BiSnIn2Au2 [No. 160], neutral Bi-on-In antisite (4-fold site), 24-atom supercell, elemental reference states | PBEsol | defect formation energy 0.58 eV
HgP2(11-20) slab [No. 194], thickness t = 6.6 Å | PBEsol | surface energy 0.61 J/m²
MnFe2Al [F-43m], neutral Fe vacancy (next to 4 Al and 4 Fe), 32-atom cell, from the pure elements | HSE06 (remark: doubtful: it includes the strain energy of another functional's geometry) | defect formation energy -0.93 eV
V2TaGe6 [No. 21], substitutional Mo on the vanadium site, 1/8 substitution | PBEsol | density of states within about 0.4 eV of the Fermi level 0.450 states/eV per atom
orthorhombic lanthanum orthotantalate | PBEsol+SOC | calculated widest gap near the Fermi level 3.259 eV | calculated gap between filled and empty levels 3.259 eV
magnesium carbodiimide (MgCN2) [No. 62], (010) slab, thickness t = 8.1 Å | HISS | calculated smallest direct gap 5.194 eV
TaTi3C [No. 12], substitutional N on the C site, 1/6 substitution | r²SCAN | substitution energy -2.12 eV
Cu2InSe2S [Cc], (010) surface, 11.7 Å film | HSE12s | density of states within about 0.2 eV of the Fermi level 0.499 states/eV per atom
Cu5Pt7 [No. 12] | PBEsol | energy of formation -0.08 eV per atom
Cd3Se2Te(010) slab [No. 43], thickness t = 19.8 Å | HSE06 | electron affinity 4.30 eV
Al2Ru3Nb [No. 123], substitutional Ga on the Al site, 1/8 substitution | r²SCAN | substitution energy 0.73 eV
Sc3YC2S2 [No. 156] | HSE06 | energy of formation -1.48 eV per atom